Calculated properties

Compound & Case & Theory & Remark & (+5/+3) charge transition level above the a-In$_2$O$_3$ VBM [eV] \\
\hline
carbon substituting for oxygen together with added fluorine near the amorphous HfO$_2$/amorphous In$_2$O$_3$ interface & 2.3 Å into the a-In$_2$O$_3$ from interface 1 & TASK & one site in one model; one charge is only metastable; the glass itself may hold the carrier; includes a wider rearrangement of the stack; an unsure charge correction; its depth differs with its charge; the same calculation in HSE06 missed its lab check & 2.17 \\